DFT results

According to r2SCAN, FeIrZr2 [P4/mmm] has a net moment of 0.3 μB/atom.